hydroxylated m-ZrO$_{2}$(001) at a bridging OH coverage of 7.5 nm⁻², surface Zr atom (bonded to 6 O, and to O of the adsorbate; 1.1 Å below the adsorbate-free surface's top heavy atom) beside reacted acetic acid (split into C2H3O2 (on Zr) and H (on O)), coverage 0.93 per nm² by PBEsol ΔSCF on r2SCAN+rVV10 geometries (remark: its lab check passed, but had no case like this; other products may be lower; less sure for a transition metal in a compound) -> Zr 3d5/2 chemical shift referenced to the substrate's own Zr 3d5/2 line 0.31 eV